* TaWS4 (space group P-6m2), Sb substituting for W, 1 in 4: PBE+D3(BJ) density of states within about 0.4 eV of the Fermi energy 0.438 states/eV per atom
* Al2InGaO6 (space group R3, no. 146), neutral Al-on-Ga antisite defect, calculated in a cell of 40 atoms: r2SCAN meta-GGA mean outward NN displacement Δr around the defect -0.053 angstrom, maximum host-atom displacement Δr_max 0.063 angstrom
* SnO (space group Pmn21), sheet, 1 layer: PBE+D3(BJ) reciprocal of the direction-averaged inverse hole effective mass 1.048 m₀
* Mo3CrN4 (space group P-3m1, no. 164), neutral O at an interstitial site, calculated in a cell of 32 atoms: BLYP density of states within about 0.4 eV of the Fermi energy 0.439 states/eV per atom, DOS spin polarization near E_F 3.79 %, total spin magnetic moment of the cell 0.269 μB, maximum local spin moment 1.698 μB